DFT results

compound & space group & case & theory & calculated band gap [eV] \\
\hline
Ca$_2$Mg$_3$Y (110) & P4/mmm, no. 123 & 10.8 Å film & r2SCAN+D3(BJ) & 0.00 \\
Zr2RuZn & P4/mmm & - & r2SCAN & 0.00 \\
Ti$_4$Mo$_3$ (10$\bar{1}$1) & R$\bar{3}$m, no. 166 & 11.3 Å film & vdW-DF3-opt1 & 0.00 \\
BaRh2Ge2 & I4/mmm & (101) surface, 11.8 Å film & HISS & 0.00 \\
Rb$_2$LiRhBr$_6$ (11$\bar{2}$0) & P$\bar{3}$m1, no. 164 & 7.3 Å film & r2SCAN & 1.91 \\
Ti5B3Si2 & C2/m & - & HSE06 & 0.00 \\
Rb$_2$KAs & Cmcm, no. 63 & - & HSE06 & 0.48 \\
AgCu$_5$ (010) & Cmmm, no. 65 & 16.4 Å film & HSE06 & 0.00 \\